DFT results

At the r2SCAN level, TiV₅N₃ (No. 8) shows a shear modulus G of 144 GPa and a Young's modulus E of 368 GPa.
At the r2SCAN level, CuBe₃AlO₅ (No. 156) shows a fraction of the positive contribution to thermal expansion canceled by modes with negative Grüneisen parameters at 300 K (r2SCAN) of 1 %.
According to BSE on r²SCAN, MgAl₃(NO₂)F₁₂ (No. 166) has a N K-edge XLD of 23.06 Mb and a BSE depth of the lowest-energy N K-edge XAS peak below the CBM of 10.1 eV.
At the r2SCAN level, Ti₃W₄Si₄N₁₃ (No. 164) shows a second-highest principal plasma energy divided by the highest of 1, a solar absorptance of a flat surface of 62 %, a daylight transmittance at a film thickness of 200 nm of 0.00 %, a plasmonic quality factor −ε1/ε2 at 555 nm of 0.00, a reflectance R at λ = 555 nm of 28 % and a reflectivity difference ΔR between polarisations at λ = 555 nm of 11 points.
At the r²SCAN+U, of the electrons alone, at long wavelengths level, UWO₆ (No. 75) shows a n_max − n_min of 0.163 and a refractive index n of 2.356.
According to r2SCAN, LiBe₂AlS₄ (No. 7) has a V/N of 17 A^3/atom.
At the r2SCAN level, Ta₃Ru₂ (No. 12) shows a V/N of 16 A^3/atom.
According to r2SCAN, LuHfN₂ (No. 166) has a phonon-limited resistivity at 300 K along the most conductive direction (r2SCAN) of 11.40 uOhm cm, a r2SCAN electrical resistivity anisotropy ratio (max/min) of 1.08, a phonon contribution to the resistivity at 77 K (Ziman formula, r2SCAN meta-GGA) of 1.14 uOhm cm, a phonon-limited temperature coefficient of resistivity α (r2SCAN, 300 K) of 0.453 % per K, a τ_Drude (300 K, r2SCAN) of 9.1 fs and a Drude plasma frequency calculated with r2SCAN of 6.71 eV.
According to anisotropic Eliashberg theory in r²SCAN, Ti₄NbN₄ (No. 8) has an anisotropic Eliashberg Tc (r2SCAN, with any spin-orbit correction) of 4.0 K.
According to r2SCAN, Fe₃Co₂NiSi₂ (No. 160) has a net spin moment of 1.4 μB per atom.
At the r²SCAN+rVV10 level, InPSe2S2 (P-1) shows a formation energy per atom of -0.4 eV per atom.
At the r²SCAN+rVV10 level, the (2 0 1) In₂TeS₅ surface (No. 62) shows a surface energy of 0.4 J/m2.
At the r2SCAN level, the (111) surface of ScHf4MoTc2O (P4/mmm) shows a surface energy of 2.2 J/m2.
According to r²SCAN+U, MgTi(BO3)2 (R-3) has a r2SCAN+U full-QHA orientation-averaged linear expansion coefficient αL(300 K) of 7.6 10⁻⁶/K and a fraction of the positive contribution to thermal expansion canceled by modes with negative Grüneisen parameters at 300 K (r2SCAN+U) of 0.00 %.
At the r2SCAN level, IrPtSi (No. 129) shows a V/N of 15 A^3/atom.
According to r2SCAN, Cs₄Cu₂BiP (No. 38) has a computed electronic band gap of 1.3 eV.
According to r²SCAN+rVV10, CdZnSb2 (P21/c) (temperature: 300) has a maximum directional lattice thermal conductivity at 300 K from the Boltzmann transport equation with r2SCAN of 1.26 W/mK, a Tr(κL)/3 of the isotopically pure material at 300 K (BTE, r2SCAN functional) of 1.10 W/mK, a r2SCAN BTE 4ph share of heat-carrying phonon scattering at T = 300 K of 16.8 %, a Λ50 at 300 K (phonon BTE, r2SCAN) of 66.4 nm, a lattice thermal conductivity along the a axis at 300 K from the Boltzmann transport equation with r2SCAN of 1.08 W/mK and a r2SCAN lattice thermal conductivity κL in the b direction at 300 K from the phonon Boltzmann equation of 0.99 W/mK.
According to r²SCAN+rVV10, In4Te7Se3 (P2/m) has a net spin moment of 0.0 μB per atom.
At the r2SCAN level, PbSeO3 (P41) shows a formation energy per atom of -1.1 eV per atom. When PbSeO3 (monoclinic, P21/m) is measured, the formation enthalpy is -537.6 kJ/mol (298 K).
At the r2SCAN level, BaCa2Sn3Te3O18 (P312) shows a net spin moment of 0.0 μB per atom.
According to r²SCAN+U, La2NiO4 (P42/ncm) has a net spin moment of 0.0 μB per atom.
At the r²SCAN+rVV10 level, Tl4BaSe7 (P4212) shows a net spin moment of 0.0 μB per atom.
At the r²SCAN+rVV10 level, SiPF₇ (No. 31) shows a computed electronic band gap of 6.5 eV.
At the r2SCAN level, Mg₂W₃O₈ (No. 186) shows a D_calc of 8.42 g/cm³, a formation energy with respect to competing phases of 25 meV/atom and a crystal binding energy relative to isolated atoms of 6.28 eV per atom.